First-principles data

Task: estimate the r²SCAN+U result for CrThAsO6 (P-31c).
Answer: magnetic moment per atom 0.0 μB/atom

Q: What does optB88-vdW give for In3Se4 (C2/m)?
A: The magnetic moment per atom is 0.0 μB/atom.

Q: What does r²SCAN+rVV10 give for MgGe2P2Cl2 (R-3m)?
A: The magnetic moment per atom is 0.0 μB/atom.

Task: estimate the r²SCAN+U result for GdTiMoO6 (Pna2_1) (remark: the magnetic order is undecided).
Answer: magnetic moment per atom 0.0 μB/atom

Task: estimate the r²SCAN result for Be4SeO7 (F-43m).
Answer: magnetic moment per atom 0.0 μB/atom

Q: What does r²SCAN give for InNb6S8 (P-6)?
A: The magnetic moment per atom is 0.0 μB/atom.

Task: estimate the r²SCAN result for Sr3Pb2Ti6SnO18 (Amm2).
Answer: magnetic moment per atom 0.0 μB/atom

Task: estimate the HSE06+D3 result for NbTcS4 (Pm).
Answer: magnetic moment per atom 0.0 μB/atom

Q: What does r²SCAN give for Nb4MoGaAl2 (I4/mcm)?
A: The magnetic moment per atom is 0.0 μB/atom.

Task: estimate the GGA-PBEsol result for Cs3Ag2 (C2/m).
Answer: magnetic moment per atom 0.0 μB/atom

Q: What does r²SCAN give for Ag3Au2In (R32)?
A: The magnetic moment per atom is 0.0 μB/atom.

Q: What does r²SCAN give for ordered AgCdGa0.75Al0.25Te1.5Se1.5 (P2)?
A: The magnetic moment per atom is 0.0 μB/atom.

Q: What does r²SCAN give for RuBe3 (I4mm)?
A: The magnetic moment per atom is 0.0 μB/atom.

Task: estimate the r²SCAN+D4 result for Pt5AlI2 (I4/mmm).
Answer: magnetic moment per atom 0.0 μB/atom

Task: estimate the HSE result for CuGeSiBAs4 (I-4).
Answer: magnetic moment per atom 0.0 μB/atom

Q: What does GGA-PBEsol give for Ta4Al2C5 (P-3m1)?
A: The magnetic moment per atom is 0.0 μB/atom.

Q: What does HSE06+D3 give for InGe2Se (P3m1)?
A: The magnetic moment per atom is 0.0 μB/atom.

Task: estimate the r²SCAN result for MgHfN2 (P3m1).
Answer: magnetic moment per atom 0.0 μB/atom

Q: What does r²SCAN give for Sr2Ti2O5 (P4_2/mmc) (remark: the magnetic order is undecided)?
A: The magnetic moment per atom is 0.1 μB/atom.

Task: estimate the r²SCAN+rVV10 result for PbBi4Sb4Se (I4).
Answer: magnetic moment per atom 0.0 μB/atom

Q: What does r²SCAN give for Sr2Pb (Fm-3m)?
A: The magnetic moment per atom is 0.0 μB/atom.

Task: estimate the r²SCAN+U result for Na5Mn2GaF12 (P-1).
Answer: magnetic moment per atom 0.0 μB/atom

Task: estimate the r²SCAN result for Zr8N5 (P-4m2).
Answer: magnetic moment per atom 0.0 μB/atom

Q: What does r²SCAN+rVV10 give for Hg4Sn23 (I-43m)?
A: The magnetic moment per atom is 0.0 μB/atom.